First-principles data

DFT-r2SCAN run on Bi2GaTaO7 (Imma) finished: calculated E_g^dir (with SOC) = 2.06 eV
DFT-r2SCAN run on CsAuSiH6 (P1) finished: calculated E_g^dir (with SOC) = 4.16 eV
DFT-r2SCAN run on Na2ScReO6 (R-3) finished: calculated E_g^dir (with SOC) = 1.92 eV
DFT-r2SCAN run on HgTiTeO6 (P-31c) finished: calculated E_g^dir (with SOC) = 2.14 eV
r²SCAN+rVV10 run on SrLaAuTe2Se (Cmcm) finished: calculated E_g^dir (with SOC) = 1.04 eV
r²SCAN+rVV10 run on CaAl2I8 (C2/m) finished: calculated E_g^dir (with SOC) = 3.08 eV
r²SCAN+rVV10 run on C10H6F4I2N2S (P-1) finished: calculated E_g^dir (with SOC) = 2.44 eV
DFT-r2SCAN run on K3LiTh2O6 (C2/m) finished: calculated E_g^dir (with SOC) = 4.25 eV
r²SCAN+rVV10 run on Na3BaSr2Sb2As (Amm2) finished: calculated E_g^dir (with SOC) = 1.32 eV
r²SCAN+rVV10 run on CdThBr6 (R-3) finished: calculated E_g^dir (with SOC) = 3.49 eV
r²SCAN+rVV10 run on Bi2ZnO4 (C2/m) finished: calculated E_g^dir (with SOC) = 2.01 eV
r²SCAN+rVV10 run on BaSrAuAs (F-43m) finished: calculated E_g^dir (with SOC) = 1.03 eV